r²SCAN+rVV10 predicts that one CO molecule on free-standing monolayer h-BN with a pyrene-shaped 16-atom pore (four fused rings) whose 10 edge atoms are each terminated by one H (after relaxation the defect differs on its two sides, one called upper) has a ΔE_ZPE from the free gas to the transition state for permeation of 0.012 eV.